Calculated properties

compound	system	functional	remark	lower limit of log10 of the uptake rate on Cu(111) over that on SiOCH (150 °C)	lower limit of log10 of the uptake rate on Cu(111) over that on SiOCH (250 °C)	lower limit of log10 of the uptake rate on Cu(111) over that on SiOCH (350 °C)	upper limit of log10 of the uptake rate on Cu(111) over that on SiOCH (150 °C)	upper limit of log10 of the uptake rate on Cu(111) over that on SiOCH (250 °C)	upper limit of log10 of the uptake rate on Cu(111) over that on SiOCH (350 °C)
bare Cu(111) surface versus a methylated amorphous SiO₂ surface used to model SiOCH, with 2.8 Si-CH₃ and 1.4 OH per nm²	initial uptake of (cyclopentadienyl)trimethoxohafnium with no inhibitor, precursor supplied at 10 Pa	transition-state theory on r²SCAN+rVV10 (no better than guessing on published processes)	this method missed its lab check on sticking probabilities; first steps on ideal surfaces, not a film's selectivity; one patch of a glass that a learned potential made; the limits are for a further step that takes 1 s or no time; the slab may have a lower form; this approach missed its lab check on selectivity	-1.7	-4.5	-4.8	-0.2	-0.7	-0.5